Simulation summary

Calculations on B in place of Si at the coincidence heterointerface of tetragonal WSi2(110) and Si-terminated zinc-blende (3C) SiC(111) (one solute atom per 0.71 nm², with SiC strained -1.7% and -2.5% to fit a 4:9 surface-cell match at 0.2° rotation) with r2SCAN (remark: not checked against measurements; an idealized interface, with no sites tried inside the SiC; includes a transfer of charge that parted faces wouldn't have) yield a surface segregation energy from a substitutional site in bulk WSi2 to the SiC fracture surface (negative if favorable) of -0.87 eV.